At the N12-SX level, CdNa2STe (P3m1) shows a theoretical band gap of 2.2 eV.
At the PET-OMat-S (machine-learned potential) level, GaAl2Ir6Ca6 (Immm) shows a volume of 21 Å³/atom.
According to HSE06, In-site Pb in InCu4Y (F-43m) (site fraction 1/8) has a theoretical gap between filled and empty levels of 0.000 eV.
At the r2SCAN level, the (0 0 1) face of Zn3Hf2 (Cmcm) (4.2 Å thin film) shows a density of states within about 0.2 eV of the Fermi level of 1.190 states/eV per atom.